First-principles data

compound	case	functional	remark	result
bare RuAl(110) surface	F atom (bonded to Al and Ru of the surface) of reacted ClF3 (split into Cl (on Al and Ru), F (on Al and Ru) and 2 × F (on Al)), at a coverage of 1.00/nm²	RPBE ΔSCF on r2SCAN+rVV10 geometries	not checked against measurements; other products may be lower	ΔE_B(F 1s) + Φ(adsorbate-free surface), relative to the average over 3 F bonded to Cl in gaseous ClF₃ -4.28 eV
pristine (1̄11) facet of m-HfO₂	F atom (bonded to 2 Hf of the surface; F-surface Hf 2.04 to 2.53 Å) of the adsorbed product of the step WF5* → WF4* + F* (earlier: WF6 dissociates at its bond to F), at a coverage of 0.76/nm²	PBEsol ΔSCF on r2SCAN+rVV10 geometries	not checked against measurements; the product may have lower forms	F 1s core-level shift (CLS) from the line of F bound to W in gas-phase WF₆ -4.03 eV
clean Cu(111)	F atom (in F5Mo; bonded to Mo, and to Cu of the surface; F-Mo 1.94 Å, F-surface Cu 2.14 Å; one of 2 alike) of the adsorbed product of the step MoF6 → MoF5* + F*, at a coverage of 1.14/nm²	RPBE ΔSCF on r2SCAN+rVV10 geometries	not checked against measurements; may be in another magnetic state; the product may have lower forms	F 1s binding energy shift relative to F bonded to Mo in gas-phase MoF₆ (work function of the adsorbate-free surface added) -4.73 eV
(2×2)-O/Ru(0001) (0.25 ML, hcp hollow)	F atom (bonded to Ta, and to Ru of the surface) of intact adsorbed TaF5, at a coverage of 0.99/nm²	r2SCAN ΔSCF on r2SCAN+rVV10 geometries	not checked against measurements	ΔE_B(F 1s) + Φ(adsorbate-free surface), relative to the average over 5 F bonded to Ta in gaseous TaF₅ -3.32 eV; initial-state part of the F 1s shift (relative to F bonded to Ta in gaseous TaF5, a mean over 5 such atoms, after adding the adsorbate-free surface's work function) -0.64 eV; final-state (screening) part of the F 1s shift (relative to F bonded to Ta in gaseous TaF5, a mean over 5 such atoms, after adding the adsorbate-free surface's work function) -2.68 eV
bare MgO(100) surface	F atom (bonded to B) of intact adsorbed BF3, at a coverage of 0.71/nm²	HSE06 ΔSCF on r2SCAN+rVV10 geometries	not checked against measurements	F 1s core-level shift (CLS) from the line of F bound to B in gas-phase BF₃ -4.09 eV
bare (010) face of beta-Ga₂O₃	F atom (in F3Si; bonded to Si, and to Ga of the surface) of reacted SiF4 (split into F3Si (on Ga and O) and F (on Ga)), at a coverage of 0.73/nm²	PBEsol ΔSCF on r2SCAN+rVV10 geometries	not checked against measurements; the surface is metastable, as it has a lower form; other products may be lower	F 1s core-level shift (CLS) from the line of F bound to Si in gas-phase SiF₄ -0.84 eV
bare (0001) face of beta-Si₃N₄	F atom (bonded to Si of the surface; F-surface Si 1.58 Å; one of 2 alike) of the adsorbed product of the step WF5* → WF4* + F* (earlier: WF6 dissociates at its bond to F), at a coverage of 0.67/nm²	r2SCAN ΔSCF on r2SCAN+rVV10 geometries	not checked against measurements; the surface is metastable, as it has a lower form; the product may have lower forms	F 1s core-level shift (CLS) from the line of F bound to W in gas-phase WF₆ -1.81 eV; initial-state contribution to the fluorine 1s chemical shift from fluorine bonded to tungsten in WF₆ vapour -1.14 eV; final-state relaxation contribution to the F 1s chemical shift from fluorine bonded to tungsten in the free WF₆ molecule -0.67 eV
hydroxylated hexagonal La2O3(0001), with 10.0 OH per nm²	F atom (in F5W; bonded to W, and to 2 La of the surface) of the adsorbed product of the step O-H* + WF6 → O-WF5* + HF, coverage 0.83 per nm²	PBEsol ΔSCF on r2SCAN+rVV10 geometries	not checked against measurements; one of several forms of this termination; the surface is metastable, as it has a lower form; the product may have lower forms; a little less sure, as it converged slowly	F 1s core-level shift (CLS) from the line of F bound to W in gas-phase WF₆ -5.43 eV
clean, distorted cubic TaN(100) surface	F atom (in C4F2; bonded to C; one of 2 alike) of reacted hexafluorobutadiene (split into C4F2 (on N and Ta) and 4 × F (on Ta)), at a coverage of 0.65/nm²	r2SCAN ΔSCF on r2SCAN+rVV10 geometries	not checked against measurements; the thin slab distorts; the surface is metastable, as it has a lower form; the slab is probably too thin, so it may be 0.4 eV off; other products may be lower	core-level F 1s binding-energy shift (relative to F bonded to C in gaseous C4F6, a weighted mean over 6 such atoms, after adding the adsorbate-free surface's work function) -4.50 eV; initial-state part of the F 1s shift (relative to F bonded to C in gaseous C4F6, a weighted mean over 6 such atoms, after adding the adsorbate-free surface's work function) -1.78 eV; final-state (screening) part of the F 1s shift (relative to F bonded to C in gaseous C4F6, a weighted mean over 6 such atoms, after adding the adsorbate-free surface's work function) -2.72 eV
bare Mo(110)	F atom (bonded to C) of intact adsorbed CF3, coverage 0.89 per nm²	RPBE ΔSCF on r2SCAN+rVV10 geometries	not checked against measurements	F 1s binding energy shift relative to F bonded to H in gas-phase HF (work function of the adsorbate-free surface added) -2.91 eV
SiO₂(101) (α-cristobalite, OSiMe3: 2.4 nm⁻², OH: 2.4 nm⁻²)	F atom (bonded to Si of the surface) of reacted SF4 (split into CH3F3S (with CH3 from the slab, with no bond to the surface) and F (on Si)), at a coverage of 0.61/nm²	r2SCAN ΔSCF on r2SCAN+rVV10 geometries	not checked against measurements; one of several forms of this termination; other products may be lower	F 1s CLS relative to gas-phase SF₄ (F bonded to S, averaged over 4 atoms) -2.83 eV; F 1s CLS, initial-state component, relative to F bonded to S in SF₄(g), 4-atom mean -2.15 eV; screening contribution to the F 1s CLS with respect to F bonded to S in SF₄(g), averaged over 4 such reference atoms -0.68 eV
bare GaAs(110) surface	F atom (bonded to Mo; one of 6 alike) of intact adsorbed MoF6, at a coverage of 0.74/nm²	r2SCAN ΔSCF on r2SCAN+rVV10 geometries	not checked against measurements; less sure, as electrons probably drifted into a level that the hole pulls down	F 1s core-level shift (CLS) from the line of F bound to Mo in gas-phase MoF₆ -3.48 eV; final-state relaxation contribution to the F 1s chemical shift from fluorine bonded to molybdenum in the free MoF₆ molecule -2.18 eV
bare GaN(101̄0) surface	F atom (in F5W; bonded to W, and to Ga of the surface) of the adsorbed product of the step WF6 → WF5* + F*, at a coverage of 1.01/nm²	PBEsol ΔSCF on r2SCAN+rVV10 geometries	not checked against measurements; the product may have lower forms	F 1s core-level shift (CLS) from the line of F bound to W in gas-phase WF₆ -2.54 eV
AlN(0001), with NH2 on three in four of the top Al atoms and NH3 on the rest	F atom (in C4HF5; bonded to C; F-C 1.32 Å; one of 2 alike) of reacted hexafluorobutadiene (split into C4HF5 (with H from the slab, on N) and F (with no bond to the surface)), coverage 1.00 per nm²	PBEsol ΔSCF on r2SCAN+rVV10 geometries	not checked against measurements; the slab has an unscreened polarization field; other products may be lower	F 1s BE shift from gas-phase C₄F₆ F bonded to C with a 1.31 Å F–C bond -2.82 eV
Cl-terminated Si₀.₅Ge₀.₅(100)-(2×1) (one Cl per dimer atom)	F atom (bonded to Si of the surface; F-surface Si 1.63 Å) of reacted F2 (split into 2 × F (on Si)), at a coverage of 0.82/nm²	PBEsol ΔSCF on r2SCAN+rVV10 geometries	not checked against measurements; one random arrangement of the alloy; other products may be lower	F 1s core-level shift with respect to F bound to another F in gaseous F₂ -5.45 eV
bare Si(100) in the p(2×2) buckled-dimer reconstruction	F atom (bonded to C; one of 6 alike) of intact adsorbed hexafluoroacetylacetone (enol), at a coverage of 0.85/nm²	r2SCAN ΔSCF on r2SCAN+rVV10 geometries	not checked against measurements	ΔE_B(F 1s) vs. F bonded to C in gas-phase Hhfac, mean of 6 alike atoms -1.42 eV; initial-state part of the F 1s shift (relative to F bonded to C in gaseous Hhfac, a mean over 6 such atoms) -0.27 eV; final-state (screening) part of the F 1s shift (relative to F bonded to C in gaseous Hhfac, a mean over 6 such atoms) -1.15 eV